{"formula": "2H-NbS2", "sg": "P6_3/mmc", "case": "under uniaxial strain of +2% in the [11-20] direction, other dimensions fixed", "xc": "r2SCAN+rVV10", "N(E) within ~0.2 eV of EF [states/eV per atom]": 0.918}